Calculated properties

At the r2SCAN level, C on Si's site next to C on Si's site in 3C-SiC (space group F-43m) (3C polytype, charge +1, Cs symmetry, local vibrational mode: the 3rd highest of 5, mostly of atoms other than the defect's C and C, in a phonon gap) shows a share of the mode's kinetic energy (on a C 1.68 Å from the defect's C, the higher in share of 2 such) of 0.32, a share of the mode's kinetic energy (on a C 1.68 Å from the defect's C, the lower in share of 2 such) of 0.17, a share of the mode's kinetic energy (on a C 1.69 Å from the defect's C) of 0.09 and a share of the mode's kinetic energy (on the defect's C with the longer distance to its nearest C) of 0.04. According to HSE06 on r2SCAN+rVV10 geometries, layered hexagonal (held flat) AlN with Ca on 8.33% of the cation sites and Zr on 8.33% of the cation sites (clamped to the wurtzite phase's (0001) plane at -3% biaxial strain, one quasi-random Al40Ca4Zr4N48 cell) (remark: this method missed its lab check) has a computed band gap (counting any defect levels) of 3.50 eV. At the ωB97M-V/C-PCM//B3LYP-D4 level, the aqueous cleavage of the In-O bond of InF2(H2O)-OIn(OH)2(H2O) (a cluster model of In2O3) by HF with H3O⁺ (3 further explicit waters, etchant at 1 mol/L, its parts already together, an alternative to the lowest path found, a path on which the metal first binds the new group) (remark: this method missed its lab check; the metal has fewer neighbors than in many solids, so may react far more easily than its film; the metal may hold too few waters; ωB97M-V's barriers on metals are below measured ones; forms with a further bridge, which can be much lower, were left out) shows a Gibbs energy barrier at 25 °C (largest rise from the reactants or any minimum reached first) of 59.2 kJ/mol. At the PBEsol on r2SCAN geometries level, Nb hopping between interstitial positions in ZrB2 (zirconium diboride) (space group No. 191) (remark: not checked against measurements) shows a migration barrier (within the (001) plane) of 1.27 eV, a migration barrier (in all three dimensions) of 1.27 eV, an energy of the true interstitial above the lowest form, where it takes a host atom's site of 0.52 eV and a migration barrier as a true interstitial, never resting on a host atom's site of 0.75 eV. At the RPBE on rescaled r2SCAN geometries level, a free-standing 1.18 nm thick (100) film of ScAl (space group Pm-3m) (7 atomic layers, both faces Al-terminated, 300 K, current along [010]) (remark: not checked against measurements) shows a ballistic conductance per width (Fermi level shifted by -0.2 eV) of 6.65 G₀/nm, a ballistic conductance per width (Fermi level shifted by -0.1 eV) of 6.13 G₀/nm, a ballistic conductance per width (Fermi level shifted by +0.1 eV) of 5.41 G₀/nm and a ballistic conductance per width (Fermi level shifted by +0.2 eV) of 5.47 G₀/nm. According to collision theory for hard spheres 5 Å across, the insertion reaction RhCl(PF3)2 + SiCl2 → Rh(SiCl3)(PF3)2 in the gas phase (remark: not checked against measurements; no saddle was found, and the real rate may be far lower; may be far slower at low pressure) has a log10 of an upper bound on the rate constant in cm³ molecule⁻¹ s⁻¹ (100 °C, high-pressure limit) of -9.6, a log10 of an upper bound on the rate constant in cm³ molecule⁻¹ s⁻¹ (200 °C, high-pressure limit) of -9.5, a log10 of an upper bound on the rate constant in cm³ molecule⁻¹ s⁻¹ (300 °C, high-pressure limit) of -9.5 and a log10 of an upper bound on the rate constant in cm³ molecule⁻¹ s⁻¹ (400 °C, high-pressure limit) of -9.5. According to r2SCAN with half a core hole, an O atom (neighbours Zn at 1.92 Å (which has 4 O), Ga at 2.06 Å (5 O), In at 2.11 Å (6 O), In at 2.12 Å (6 O)) in amorphous 3:1:2 indium-gallium-zinc oxide (quenched structure 7, no defects, broadening of 1 eV, energy axis shifted so the ZnO peak matches experiment) (remark: such values missed their lab check; a learned potential made the glass) has an onset of the O K-edge absorption (where the cross-section reaches 0.25 Mb) of 532.05 eV, a centroid of the O K-edge absorption (over 528 to 548 eV) of 539.23 eV, a peak energy of the O K-edge absorption (1st of 2 peaks) of 533.7 eV and a peak energy of the O K-edge absorption (2nd of 2 peaks) of 540.4 eV. At the r2SCAN-D4//ωB97X-D3(BJ) level, the gas-phase protolysis In(CH3)3 + (CH3)2NNH2 → In(CH3N(CH3)NH)(CH3)2 + CH4 (remark: the same calculation in ωB97M-V missed its lab check on activation energies) shows an activation enthalpy at 298 K (from separated reactants, singlet path) of 40.4 kJ/mol. According to DD-r2SCAN + one-dimensional multiphonon theory with HSE06 coupling, a Pt dopant on a Zr site (PtZr) in monoclinic zirconium dioxide (space group No. 14) (total spin moment of 1 μB in the -1 charge state and 0 μB in the -2 charge state, with a metastable structure in the -2 charge state) (remark: one charge is never the lowest (negative U); depends on where the coupling is taken; such values missed their lab check badly, and real capture can be far faster) has a direct multiphonon capture cross-section at 300 K (electron capture at charge -1) of 3.3e-18 cm². At the PBEsol ΔSCF on r2SCAN+rVV10 geometries level, an N atom (bonded to 3 C, and to Ta of the surface) of intact adsorbed NMe3 on structurally distorted (100)-oriented cubic TaN with a bare surface (0.65 nm⁻² coverage) (remark: not checked against measurements; the thin slab distorts; the surface is metastable, as it has a lower form; the slab is probably too thin, so it may be 0.4 eV off; the hole is probably overscreened in this small cell) shows a core-level N 1s binding-energy shift (relative to N bonded to 3 C in gaseous NMe3, after adding the adsorbate-free surface's work function) of 0.04 eV. At the HSE06 level, C on O's site with added H near the interface of amorphous SiO2 on amorphous InGaZnO4 (model 2) (1.9 Å into the amorphous InGaZnO4 from interface 1) (remark: one site in one model; the passivant doesn't stay bonded at the defect; its depth differs with its charge) shows a net spin moment (charge state +5) of 0.00 μB. According to r2SCAN on r2SCAN+rVV10 geometries, a free-standing (011) slab of polar orthorhombic (Pca21) Hf0.5Zr0.5O2 with 12 cation layers (spontaneous polarization along c, Hf/Zr/Hf/Zr plane sequence, 3 H2O/37 Å² adsorbed on each face, 1 H⁺/37 Å² shifted from the + face to the − face) (remark: not checked against measurements) has an energy relative to the bulk monoclinic (P21/c) phase and free H2O at 0 K of 21.8 meV per cation. According to optB88-vdW//rev-vdW-DF2, the reaction AlI* → Al* + I* on Al-terminated Al3Ta(110) precovered with 17.2 Al per nm² (slab cell with a surface area of 1.4 nm²) (remark: the same calculation in rev-vdW-DF2 missed its lab check on clean surfaces' barriers; the surface itself rearranges; the clean surface's value is doubtful) has an energy of the transition state less that on the clean surface, both relative to the gas of 0.16 eV. According to RPBE on r2SCAN geometries, Cd in solid solution in Nb (niobium) (space group No. 229) (remark: the same calculation in r2SCAN missed its lab check on differences between solutes) has an equilibrium activation energy of diffusion by vacancies, from its most stable site of 3.04 eV. At the PBE0-D4//rev-vdW-DF2 level, the sublimation Zn4(C4H10NO)4(Me)4(s) → Zn4(C4H10NO)4(Me)4(g) (C4H10NO has SMILES CCN([O-])CC) (molecular crystal, space group P21/c, 4 formula units per primitive cell) (remark: the same calculation in rev-vdW-DF2 missed its lab check on differences between like compounds) shows a static sublimation energy (no vibrations) of 135.0 kJ/mol, a sublimation enthalpy at 298 K (estimated as the static energy minus 2RT) of 130.1 kJ/mol and a D4 dispersion part of the static sublimation energy of 154.6 kJ/mol. At the r2SCAN with HSE06 band edges + a polaron self-interaction correction level, a Li dopant on a Mg site (LiMg) in ordered Mg0.25Zn0.75Se (space group No. 215) (ordered alloy) (remark: the host's gap may be too narrow; this method missed its lab check) shows a transition level above valence band (0/-1) of 0.43 eV and a transition level below conduction band (0/-1) of 2.20 eV. According to rev-vdW-DF2, an ordered monolayer of the sulfonic acid C10H5F17O3S (R-SO3H → RSO3* + H*, R = 1H,1H,2H,2H-perfluorodecyl, H* on a surface anion) on bare rutile GeO2(110) (2.24 molecules/nm², 2 per cell) (remark: this kind of calculation missed its lab check; sensitive to the slab's thickness) has a monolayer thickness (from the uncoated surface's top atom to the molecules', not counting H) of 10.2 Å. According to HSE06 on r2SCAN geometries, a Zn atom (with a share of the trapped electrons; neighbours O at 1.95, 2.00 and 2.07 Å; nearest metal Ga at 2.41 Å; 4.01 Å from the defect) at interstitial H (charge -1; as a hydroxyl; nearest metals Zn at 2.2 Å, Zn at 2.4 Å, Zn at 2.4 Å, Zn at 2.5 Å and Zn at 2.6 Å) in amorphous Ga-Zn oxide (Ga:Zn = 1:2) (remark: such values missed their lab check; a learned potential made the glass; metals trap two of the electrons, and in HSE06 such forms are almost never as stable as charge +1; includes a lasting rearrangement of the glass) has a quadrupole coupling C_Q of ⁶⁷Zn of -19.2 MHz and a field-gradient asymmetry η of 0.28. According to r2SCAN + Landauer transport, P substituting for Ru at the Σ5 (210)[001] symmetric tilt grain boundary in CsCl-type RuAl (0.84 solute atoms per nm²) (remark: this method missed its lab check on pure metals' clean boundaries; may not be converged) has a specific resistance added to the clean boundary's of 0.88 fΩ m², a specific resistance of 2.68 fΩ m², a mean electron reflection probability of 78.2 % and a Landauer conductance per area of 0.2915 ×10¹⁵ S/m². According to PBEsol on HSE06 geometries, substitutional Co (CoC) in diamond (carbon) (charge 0, spin 1/2, about C2v symmetry, nucleus: C with 4 C at 1.52 to 1.56 Å, 2.48 Å from the atom with the most spin, mean of 4 alike) has an isotropic ¹³C hyperfine coupling a of -5.27 MHz, an axial ¹³C hyperfine coupling b (A∥ = a + 2b) of 0.56 MHz and a net spin on the atom (in its Voronoi cell) of 0.000 electrons. According to r2SCAN on r2SCAN+rVV10 geometries, intact adsorbed AlEt3 on a-HfO2 (6.7 F/nm²) (0.84 nm⁻² coverage) (remark: one small patch, and a learned potential made the glass; the surface is metastable, as it has a lower form) has a shift of the vacuum level by the adsorbate (relative to the adsorbate-free surface) of -0.06 eV. At the ωB97M-V//ωB97X-D3(BJ) level, the gas-phase ion-pair formation e⁻ + Hf(allyl)(NMe2)3 → Hf(allyl)(NMe2)2⁺ + NMe2⁻ + e⁻ (remark: not checked against measurements) shows a thermochemical threshold energy at 0 K of 8.47 eV. According to ωB97X-D3(BJ), the complex of Pt(C2H5)Cl(CO)2 with Al(C2H5)2Cl formed when PtCl2(CO)2 and Al(C2H5)3 exchange ligands in the gas phase (multiplicity: singlet) has a Pt-Cl distance (bond that the reaction breaks) of 3.12 Å, a Pt-Cl Mayer bond order (bond that the reaction breaks) of 0.15, a Al-C distance (bond that the reaction breaks) of 4.34 Å, a Al-C Mayer bond order (bond that the reaction breaks) of 0.00, a Pt-C distance (bond that the reaction forms) of 2.08 Å and a Pt-C Mayer bond order (bond that the reaction forms) of 0.86. At the LAK on r2SCAN geometries level, a Zn atom (bonded to 4 O; 2.51 Å from the defect) at interstitial H (charge -1; as a hydroxyl; nearest metals Zn at 2.3 Å, In at 2.4 Å, Zn at 2.5 Å, Zn at 2.6 Å and In at 3.1 Å) in a-InZnO (In:Zn = 1:2) (remark: such values missed their lab check; a learned potential made the glass; it may ionize in a larger cell; metals trap two of the electrons, and in HSE06 such forms are almost never as stable as charge +1; includes a lasting rearrangement of the glass) shows a quadrupole coupling C_Q of ⁶⁷Zn of 14.4 MHz. At the G0W0@ωB97X-D3(BJ)//ωB97X-D3(BJ) level, gaseous AlH3(PMe3) (name: trihydrido(trimethylphosphine)aluminium) (remark: not checked against measurements) shows a binding energy of occupied level 8 (counted from the highest, with levels of like energy grouped) of 16.2 eV, a binding energy of occupied level 9 (counted from the highest, with levels of like energy grouped) of 18.8 eV, a binding energy of occupied level 10 (counted from the highest, with levels of like energy grouped) of 23.4 eV and a binding energy of occupied level 11 (counted from the highest, with levels of like energy grouped) of 25.2 eV. At the RPBE on r2SCAN+rVV10 geometries level, FE Hf0.5Zr0.5O2(111) (Pca2_1) between (111)-oriented rhodium plates with no voltage across them (6 cation planes thick, ordered alloy, fcc Rh strained to fit the film, abrupt single-domain model, polarization counted from cubic fluorite, with 1 O added for each outermost cation at its top interface, at the top electrode) (remark: the same calculation in r2SCAN+rVV10 missed its lab check; includes any change in the interface's bonding) shows a change in the electron barrier on polarization switching (pointing away from the electrode minus toward it) of -0.16 eV. According to optB88-vdW//rev-vdW-DF2, HCO(ads) on Ru(10-15) with an initial EtCp coverage of 1.8 per nm² (slab cell with a surface area of 1.69 nm²) (remark: the same calculation in rev-vdW-DF2 missed its lab check on clean surfaces) has a formation energy (against CH4(g), H2O(g) and H2(g)) of 0.74 eV. At the LDA on r2SCAN+rVV10 geometries level, a shorted Ir(110)/t-Hf0.5Zr0.5O2(100) (P42/nmc)/Ir(110) capacitor (8 cation planes thick, ordered alloy, clamped to the polar phase's lattice, pseudocubic indices, fourfold axis in the plane along the polar phase's long axis, fcc Ir strained to fit the film, abrupt single-domain model) (remark: the same calculation in HSE06 missed its lab check) shows an electron barrier (mean of both interfaces) of 1.64 eV and a hole barrier (mean of both interfaces) of 2.56 eV. At the HISS level, a Si vacancy with added H near the interface of SiO2 on the polar faces of 4H-SiC (0.7 Å into the 4H-SiC from interface 1, the Si face, (0001), of 4H-SiC against SiO2) (remark: one site in one model; the passivant doesn't stay bonded at the defect; the defect moves or rebonds away from this site; includes a wider rearrangement of the stack; its depth differs with its charge; the same calculation in HSE06 missed its lab check) shows a transition level above valence band of 4H-SiC (+3/0) of 1.17 eV. According to PBEsol ΔSCF on r2SCAN+rVV10 geometries, a surface Al atom (bonded to H and 3 N; 0.1 Å above the adsorbate-free surface's top heavy atom; one of 2 alike) beside reacted trisilylamine (split into H7NSi3 (on N) and 2 × H (on Al)) on bare, unpassivated (10-10) AlN (1.08 nm⁻² coverage) (remark: its lab check passed, but had no case like this; other products may be lower) has a core-level Al 2p3/2 binding-energy shift (relative to the substrate's own line) of 0.35 eV. At the LDA on r2SCAN+rVV10 geometries level, an orthorhombic (Pca2_1) Hf0.5Zr0.5O2(001) ferroelectric capacitor with N-terminated TiN(111) electrodes at zero bias (t = 8 cation layers, ordered alloy, B1 TiN strain-matched to the film, abrupt monodomain model, P = 0 for cubic fluorite, 1/2 excess H per outermost cation at the top interface, P pointing from top to bottom) (remark: not checked against measurements; an electrode reconstructed; an electrode reconstructed in the reference capacitor) shows a shift of the top interface's electron barrier from the stoichiometric interface's of -0.65 eV. According to HSE06 on r2SCAN+rVV10 geometries, a 6-layer stack of BN in Ab Bc Ca Ab Bc Ab stacking (anion positions in capital letters, lowest atomic plane first) (remark: not checked against measurements) has a computed band gap of 5.25 eV.